Computed values

the second transition state in the aqueous cleavage of the Si-O bond of Si(OSiH3)F2-OSiH3 (a cluster model of SiO2) by water (helped by acetic acid), 3 further explicit waters, etchant at 1 mol/L, associative path; at this point: 2 H transfers | ωB97M-V/SMD//B3LYP-D4 | Si-O Wiberg bond order (bond to the leaving group) 0.64 | IAO atomic charge at the Si centre 1.96 e | IAO charge on the leaving O -1.00 e